Crystal; Space group; Functional; Average distance from the Ir site to its 10 nearest neighbors [Å]
CoIr2PdGe4; Pm; DFT-PBEsol; 2.674